First-principles data

With HSE06, we obtain for the carbon-silicon pair (CO–SiZr) in monoclinic zirconia (charge +3, spin 1/2, on the O site with 3 Zr at a mean 2.09 Å, about C1 symmetry, nucleus: Zr with 7 O at 2.05 to 2.46 Å, 3.21 Å from the atom with the most spin) (remark: the isotropic part is numerically unsure by about 3 MHz; the isotropic part lacks core polarization) a principal ⁹¹Zr hyperfine value (smallest in size) of -22.7 MHz, a principal ⁹¹Zr hyperfine value (middle in size) of -22.9 MHz and a principal ⁹¹Zr hyperfine value (largest in size) of -31.2 MHz.
Calculations on the fluorine-fluorine pair (FO–FO) in HZO [Pc, no. 7] (polar orthorhombic phase, Hf and Zr in alternate (001) planes, charge -1, spin 1/2, on the O site with 1 Hf and 2 Zr at a mean 2.11 Å and the O site with 1 Hf and 2 Zr at a mean 2.11 Å, about C1 symmetry, nucleus: Zr with 6 O at 2.09 to 2.55 Å and 1 F at 2.14 Å, 3.31 Å from the atom with the most spin) with HSE06 (remark: hardly checked against measurements for such a metal; this charge is never the stable one; much of the isotropic part may be the PAW potential's error; the isotropic part is numerically unsure by about 3 MHz; the orbital term is left out, and may be large; the isotropic part lacks core polarization) yield a principal ⁹¹Zr hyperfine value (smallest in size) of -18.2 MHz, a principal ⁹¹Zr hyperfine value (middle in size) of -26.5 MHz and a principal ⁹¹Zr hyperfine value (largest in size) of -46.4 MHz.